Relaxed structures from a DFT study of the gas-phase protolysis WOF3I + HI → WOF2I2 + HF

They can include metastable forms and fragments. Learned potentials proposed many of the starting structures.

The products' complex (3 F, 1 H, 2 I, 1 O and 1 W atoms, singlet), relaxed in ωB97X-D3(BJ):
8
pbc="F F F"
W 0.347 0.389 -0.454
F -1.171 1.413 -0.177
F -0.659 -0.746 1.567
F 1.514 -1.028 -0.209
I 1.571 1.713 1.439
O 0.956 1.077 -1.839
I -1.335 -1.451 -1.462
H -1.223 -1.368 1.135
